Simulation summary

GeRhTe3 (R-3), sheet, 3 layers
functional: DFT (LDA)
valence band maximum below the vacuum level: 5.1 eV

SnGeSe2, As substituting for Se (next to 2 Ge and 1 Sn) in a sheet, 1 in 16
functional: DFT (LDA)
remark: doubtful: it includes the strain energy of another functional's geometry
substitution energy E_sub: 1.2 eV

InAl4PSb4 (I-4)
functional: hybrid DFT (HSE06)
calculated E_g (direct): 2.026 eV

Li₂PtBr₆ (P3̄1m, no. 162), sheet, 2-layer slab
functional: r2SCAN+D3(BJ)
valence band maximum below the vacuum level: 7.3 eV